Within DD-RSH-CAM, Ta on Cd's site in zinc-blende CdTe (F-43m) is found to have a nearest-neighbour distance dNN of Ta (neighbour: Te), charge 0 of 2.75 Å and an off-center displacement of Ta (charge state 0) of 0.12 Å.
Within DD-RSH-CAM, interstitial Ta in rhombohedral Bi2Te3 (R-3m) is found to have a nearest-neighbour distance dNN of Ta (neighbour: Te), charge +4 of 2.81 Å, a nearest-neighbour distance dNN of Ta (neighbour: Te), charge +3 of 2.83 Å, a nearest-neighbour distance dNN of Ta (neighbour: Te), charge +2 of 2.83 Å and a nearest-neighbour distance dNN of Ta (neighbour: Te), charge +1 of 2.78 Å.